First-principles data

Within r²SCAN, ordered In0.75Al0.25Sb0.75As0.25 [Pm] is found to have an energy of mixing from In3AlSb4 and In3AlAs4 in the Amm2 structure of 20.89 meV/atom.